| Formula | System | Functional | Remark | Activation barrier from reactants adsorbed at infinite separation [eV] |
|---|---|---|---|---|
| surface reaction CH3CH(ads) + O(ads) → CH2CH(ads) + OH(ads) on Ru(10-15) | - | RPBE//rev-vdW-DF2 | - | 1.70 |
| Al(CH3CH(CH2)CH3)3* + ScCl3* → Al(CH3CH(CH2)CH3)3Cl* + ScCl2* on the Al/Sc-terminated Al3Sc(111) surface | - | r²SCAN+rVV10//rev-vdW-DF2 | the same calculation in rev-vdW-DF2 missed its lab check; only an estimate, as no saddle converged; the top lies below the separated reactants or products | 1.10 |
| surface reaction Al(C2H5)3* + Ti(CH3)Cl3* → Al(C2H5)3Cl* + Ti(CH3)Cl2* on the Al-terminated γ-TiAl(110) surface | - | optB88-vdW//rev-vdW-DF2 | the same calculation in rev-vdW-DF2 missed its lab check; the saddle is only one stage's, and another may be higher; DFT didn't follow the whole path | 0.60 |
| the reaction hfac* + CH3OH* → Hhfac* + CH3O* on Ir(111) | Hhfac: hexafluoroacetylacetone (enol), hfac: hexafluoroacetylacetonate | r²SCAN+rVV10//rev-vdW-DF2 | the same calculation in rev-vdW-DF2 missed its lab check; a lower minimum lies just before the saddle; the top lies below the separated reactants or products | 0.04 |